Formula; Space group; System; Theory; Remark; Result
near-interface Zn_Al in an a-Al₂O₃/a-In₃GaZn₂O₈ stack; -; 4.8 Å into the amorphous Al2O3 from interface 2, at a site bonded to 5 O; DFT (r2SCAN); "one site in one model; shallow levels aren't counted"; stable charge across the gap of amorphous In3GaZn2O8 -1 e
polar orthorhombic (Pca21) Hf0.75Zr0.25O2 with Y on 12.5% of the cation sites and compensating vacancies on 3.12% of the O sites; -; stress-free, one quasi-random Hf21Zr7Y4O62 cell, uniform polarization reversal with the polar and spacer layers swapping roles; DFT (PBEsol); "the same calculation in r2SCAN+rVV10 missed its lab check; real films switch at far lower fields"; "intrinsic coercive field from the path's steepest slope (forward) 7.6 MV/cm; intrinsic coercive field from the path's steepest slope (backward) 1.7 MV/cm"
OH-terminated α-cristobalite SiO₂(101) with 4.9 OH nm⁻² as single silanols; -; "reaction O-AlEt(OH)* + H2O → O-Al(OH)2* + C2H6 (co-reactant's ligand exchange; following O-H* + AlEt3 → O-AlEt2* + C2H6 and then O-AlEt2* + H2O → O-AlEt(OH)* + C2H6; the grafted Al is bonded to one O and one OH of the surface), 1.63 nm² cell"; RPBE//r²SCAN+rVV10; r2SCAN+rVV10 missed its lab check on barriers; "activation barrier (from the adsorbed state) 1.46 eV; transition-state energy (relative to the separated reactants) 0.65 eV; reverse barrier (from the adsorbed products) 2.06 eV"
layered hexagonal GaN alloyed with Ca and Zr (8.33% and 8.33% of the cation sublattice, respectively), flat layers imposed; -; clamped to the wurtzite phase's (0001) plane at +2% biaxial strain, one quasi-random Ga40Ca4Zr4N48 cell; DFT (r2SCAN); not checked against measurements; "lattice constant a 3.339 Å; lattice constant c 4.868 Å"
the reaction cyclo[C(CH2)CHCHCHCH]* → cyclo[C(CH)CHCHCHCH]* + H* on Ir(100); -; -; RPBE//rev-vdW-DF2; -; "activation barrier from the adsorbed reactant 0.91 eV; energy of the transition state relative to the gas-phase reactant -1.73 eV"
h-BN; P63/mmc; Si on B's site, at the measured lattice, charge 0, spin 1/2, about C3v symmetry, nucleus: B with 3 N at 1.45 Å, 3.28 Å from the atom with the most spin, mean of 3 alike; hybrid DFT (HSE06); in a test radical the isotropic part was over 25% off the all-electron value; "isotropic ¹¹B hyperfine coupling a -1.28 MHz; axial ¹¹B hyperfine coupling b (A∥ = a + 2b) 1.00 MHz"
K at an Zr site in a-ZrB₂; -; mean over sites; DFT (r2SCAN); "not checked against measurements; a learned potential made the glass; only 2 sites gave a value; sites were chosen for an easy hop of the host's atom"; "barrier to hop into a neighbouring Zr vacancy 0.35 eV; activation energy of the vacancy hop relative to Zr's own (barrier difference less binding) -1.73 eV"
wurtzite AlN; P63mc; Ir on Al's site, charge -2, spin 1, about C3v symmetry, nucleus: N with 3 Al at 1.84 Å and 1 Ir at 2.03 Å, 2.03 Å from the atom with the most spin; hybrid DFT (HSE06); -; net p spin on the atom (in its PAW sphere) 0.066 electrons
reaction Al(C2H5)(MeCp)* → Al(C2H5)* + (MeCp)* on Al-terminated D023-ZrAl3(110); -; -; optB88-vdW//rev-vdW-DF2; "the same calculation in rev-vdW-DF2 missed its lab check; no saddle, as the path falls straight to the products; the top lies below the separated reactants or products"; energy of the proposed path's top above the adsorbed reactant -0.05 eV
Ge(111) with a full monolayer of H in on-top sites; -; "band of the antisymmetric C-H stretch of CH3 bonded to N (the higher in wavenumber of 2 such; 3 modes per cell) at the reacting site after the step Ge-H* + Hf(NMe2)4 → Ge-Hf(NMe2)3* + HNMe2, 1.2 nm² cell"; rev-vdW-DF2; the product may have lower forms; mean length of the stretching bonds 1.100 Å
amorphous In-Ga-Zn-O (In:Ga:Zn = 1:3:6); -; "In atom (neighbours O at 2.06, 2.14, 2.16, 2.18 and 2.25 Å; nearest metal Zn at 3.04 Å; 5.19 Å from the defect) at an O vacancy with one H 4.0 Å away (charge 0; as H on metal; the missing O was bonded to 1 Ga and 3 Zn; the metals nearest to the vacant site are Zn at 1.6 Å, Zn at 1.7 Å, Zn at 1.8 Å, Zn at 3.5 Å and Zn at 3.5 Å)"; DFT (r2SCAN); "not checked against measurements; a learned potential made the glass; this method's Ga and In couplings were 30 to 70% too small in two measured radicals; the isotropic part lacks core polarization; this form is never the stable one in HSE06"; "isotropic ¹¹⁵In hyperfine coupling 50.7 MHz; principal ¹¹⁵In hyperfine value (smallest in size) 48.6 MHz; principal ¹¹⁵In hyperfine value (middle in size) 49.3 MHz; principal ¹¹⁵In hyperfine value (largest in size) 54.4 MHz"
4H-SiC; P63mc; Ca on Si's site, 4H polytype, charge -1, spin 1/2, on the quasi-cubic site of Si, about Cs symmetry, nucleus: Si with 4 C at 1.87 to 1.89 Å, 3.21 Å from the atom with the most spin; hybrid DFT (HSE06); "rough, as it's sensitive to the k-mesh; the isotropic part lacks core polarization"; "principal ²⁹Si hyperfine value (smallest in size) -4.52 MHz; principal ²⁹Si hyperfine value (middle in size) -4.93 MHz; principal ²⁹Si hyperfine value (largest in size) -6.92 MHz"
reaction hfac* → CF3C(O)CC(CF3)O* + H* on Al/Cu-terminated θ-CuAl2(101); -; hfac: hexafluoroacetylacetonate; optB88-vdW//rev-vdW-DF2; "the same calculation in rev-vdW-DF2 missed its lab check; the surface itself rearranges"; activation barrier from the adsorbed reactant 1.63 eV
amorphous gallium zinc oxide with an atomic Ga:Zn ratio of 5:1; -; "Zn atom (with a share of the trapped electrons; neighbours O at 1.91, 1.99 and 2.16 Å; nearest metal Ga at 2.34 Å; 2.56 Å from the defect) at interstitial H (charge -1; as a hydroxyl; nearest metals Zn at 2.5 Å, Ga at 2.5 Å, Zn at 2.6 Å, Ga at 2.8 Å and Ga at 3.0 Å)"; HSE06 on r²SCAN geometries; "such values missed their lab check; a learned potential made the glass; metals trap two of the electrons; the sign means little, as η is near 1"; "quadrupole coupling C_Q of ⁶⁷Zn -29.1 MHz; field-gradient asymmetry η 0.89"
loss of one H atom from adsorbed CH₃OH to the Mo(321) surface, leaving CH₃O* and H*, at a CO precoverage of 9.0 per nm²; -; 1.11 nm² cell; harmonic transition-state theory on optB88-vdW//rev-vdW-DF2; "the same calculation in rev-vdW-DF2 missed its lab check on clean surfaces' barriers; the layer has a lower arrangement that the search missed; the layer rearranges into a higher form than its reference, and a lower one may exist; the search may have missed a lower arrangement of the layer"; "log10 of the forward rate constant in s⁻¹ (200 °C) 6.2; log10 of the forward rate constant in s⁻¹ (300 °C) 7.5; log10 of the forward rate constant in s⁻¹ (400 °C) 8.4"
an O vacancy near the interface of amorphous La2O3 on amorphous SiO2; -; 3.1 Å into the amorphous La2O3 from interface 1, at a site bonded to 4 La; DFT (r2SCAN); "one site in one model; the glass itself may hold the carrier; a lower structure may be missing; the same calculation in HSE06 missed its lab check"; transition level above valence band of amorphous La2O3 (+2/+1) 3.06 eV
near-interface O vacancy in a-SiO₂/β-Ga₂O₃(010); -; 2.4 Å into the β-Ga2O3 from interface 1, at a site bonded to 4 Ga; DFT (r2SCAN); "one site in one model; shallow levels aren't counted"; "stable charge with the Fermi level at the VBM of β-Ga2O3 2 e; stable charge with the Fermi level at the CBM of β-Ga2O3 0.00 e"
Ge₄Se₃S; P-1; titanium interstitial defect (Tiᵢ), an ordered alloy; DD-RSH-CAM; "a lower state may be missing; less sure for a partly filled d or f shell; this method missed its lab check"; "transition level above valence band (+3/+2) 0.47 eV; transition level below conduction band (+3/+2) 0.94 eV; transition level above valence band (+2/0) 0.92 eV; transition level below conduction band (+2/0) 0.49 eV; transition level above valence band (0/-1) 1.20 eV; transition level below conduction band (0/-1) 0.21 eV"
H₃PO₄(aq) + Sn(OH)₃(NHSnF₃)(aq) → SnF₃(OP(O)(OH)₂)(aq) + Sn(OH)₃(NH₂)(aq); -; undissociated molecules at 1 mol/L in pure water, no explicit solvent; ωB97M-V/SMD//B3LYP-D4; checked against only a few measurements; "Gibbs energy of reaction at 25 °C 12.1 kJ/mol; electronic energy of reaction 15.7 kJ/mol"
bare Pt(111) surface; -; adsorbed product of the step TiCl3* → TiCl2* + Cl* (earlier: TiCl4 dissociates at its bond to Cl), coverage 0.94 per nm²; r²SCAN on r²SCAN+rVV10 geometries; "the program warned about the relaxation's electronic state; the product may have lower forms"; work function with the adsorbate 5.71 eV
amorphous In-Ga-Zn-O (In:Ga:Zn = 2:3:1); -; "In atom (bonded to 5 O; to 6 O without the defect; 2.45 Å from the defect) at an O vacancy holding one H (charge -1; as H on metal; the missing O was bonded to 1 In, 1 Ga and 2 Zn; nearest metals Zn at 1.8 Å, Zn at 1.9 Å, Ga at 2.1 Å, In at 2.4 Å and In at 3.4 Å)"; DFT (r2SCAN); "such values missed their lab check, which had only other elements; a learned potential made the glass; metals trap two of the electrons, and in HSE06 such forms are almost never as stable as charge +1"; "quadrupole coupling C_Q of ¹¹⁵In -346 MHz; field-gradient asymmetry η 0.77"
cubic scandium sesquioxide; -; nitrogen substitutional on oxygen complexed with a nitrogen substitutional on oxygen (N_O–N_O), charge +3, C1 symmetry, atom: the other of the defect's two N, with 1 N and 3 Sc as neighbours; DFT (r2SCAN); -; "single-atom (Einstein) wavenumber (stiffest axis, with all other atoms held) 1353 cm-1; single-atom (Einstein) wavenumber (middle axis, with all other atoms held) 417 cm-1; single-atom (Einstein) wavenumber (softest axis, with all other atoms held) 211 cm-1"
hydroxylated wurtzite ZnO(0001), with 5.6 bridging OH per nm²; -; "Al atom (in C2H6Al; bonded to 2 C, and to 2 O of the surface) of reacted AlMe3 (split into C2H6Al (on O) and CH3 (on Zn)), coverage 0.92 per nm²"; r²SCAN ΔSCF on r²SCAN+rVV10 geometries; "its lab check passed, but had no case like this; the slab has an unscreened polarization field; the slab's own field lowers the top's lines by roughly 0.2 eV against the substrate's; its calibration, in a metal, may not carry over; other products may be lower"; core-level Al 2p3/2 binding energy (from the vacuum level of the adsorbate-free surface, calibrated to one measured line) 76.11 eV
C; Fd-3m; Al on C's site next to Be on C's site, charge +1, spin 1, about C3v symmetry, nucleus: C with 4 C at 1.53 to 1.55 Å, 2.42 Å from the atom with the most spin, mean of 3 alike; hybrid DFT (HSE06); -; "principal ¹³C hyperfine value (smallest in size) 4.60 MHz; principal ¹³C hyperfine value (middle in size) 4.71 MHz; principal ¹³C hyperfine value (largest in size) 10.9 MHz; core-polarization part of the isotropic ¹³C hyperfine coupling -2.14 MHz"
diamond cubic Si; Fd-3m; Al on Si's site next to Te on Si's site, charge 0, spin 1/2, about C3v symmetry, nucleus: Si with 4 Si at 2.35 to 2.36 Å, 5.76 Å from the atom with the most spin, mean of 6 alike; PBEsol on HSE06 geometries; "the cell is far too small for this state; the isotropic part lacks core polarization"; "isotropic ²⁹Si hyperfine coupling a -21.8 MHz; axial ²⁹Si hyperfine coupling b (A∥ = a + 2b) -0.28 MHz"
bare Cu(100); -; ordered monolayer of the thiol C11H25NS (R-SH → RS* + ½ H2, R = 11-aminoundecyl), 4.51 molecules per nm², 2 per cell; BEEF-vdW on rev-vdW-DF2 geometries; not checked against measurements; work function of the uncoated surface 4.73 eV
hafnon (hafnium(IV) silicate); -; boron substitutional on silicon complexed with a nitrogen substitutional on oxygen (B_Si–N_O), charge -1, spin 1/2, about Cs symmetry, nucleus: Hf with 7 O at 2.12 to 2.30 Å and 1 N at 2.18 Å, 2.18 Å from the atom with the most spin; hybrid DFT (HSE06); the isotropic part lacks core polarization; "principal ¹⁷⁷Hf hyperfine value (smallest in size) -23.1 MHz; principal ¹⁷⁷Hf hyperfine value (middle in size) -26.0 MHz; principal ¹⁷⁷Hf hyperfine value (largest in size) -28.1 MHz"
gaseous SiMe3(SMe); -; name: (methanethiolato)trimethylsilane; binary-encounter-Bethe (BEB) theory on G0W0 levels//ωB97X-D3(BJ); not checked against measurements; "total electron-impact ionization cross section at 10 eV 0.255 Å²; total electron-impact ionization cross section at 12 eV 1.12 Å²; total electron-impact ionization cross section at 15 eV 3.29 Å²; total electron-impact ionization cross section at 20 eV 8.28 Å²; total electron-impact ionization cross section at 30 eV 15.0 Å²; total electron-impact ionization cross section at 50 eV 19.9 Å²"
HfO₂ (hafnium(IV) oxide); Pca2₁; fluorine substitutional on oxygen complexed with a scandium substitutional on hafnium (F_O–Sc_Hf), charge -1, spin 1/2, on the O site with 3 Hf at a mean 2.10 Å, about C1 symmetry, nucleus: Hf with 7 O at 2.04 to 2.26 Å, 3.25 Å from the atom with the most spin; r²SCAN on HSE06 geometries; "hardly checked against measurements for such a metal; this charge is never the stable one; the electron may be partly the host's own; the orbital term is left out, and may be large; the isotropic part lacks core polarization"; "isotropic ¹⁷⁷Hf hyperfine coupling a -4.80 MHz; axial ¹⁷⁷Hf hyperfine coupling b (A∥ = a + 2b) 7.24 MHz"
SiH₃(NiPr₂) on a (2×1)-O overlayer at threefold hollows on W(110), θ_O = 1/2 ML; -; coverage 0.88 per nm², intact; r²SCAN+rVV10; at best metastable, as a reacted form is lower in r2SCAN+rVV10; "deformation energy of the surface 0.11 eV; deformation energy of the adsorbate 0.20 eV; interaction energy of the deformed adsorbate and surface -1.45 eV; nonlocal dispersion term of the adsorption energy -0.58 eV"
ScF3(100) at its fivefold site; -; "ligand transfer F* + BCl3 → Cl* + BFCl2, which hands Cl to a top Sc atom (originally bonded to 5 F; already with 1 Cl in place of as many F), 1.62 nm² cell"; r²SCAN+rVV10; "other bonds change too; the product has a lower form"; zero-point correction to the reaction energy (from the separated reactants to the separated products) 0.02 eV
ligand redistribution MoOCl₄(g) + GeH₄(g) → MoH(O)Cl₃(g) + GeH₃Cl(g); -; -; CCSD(T)//ωB97X-D3(BJ); not checked against measurements; reaction enthalpy at 298 K -14.6 kJ/mol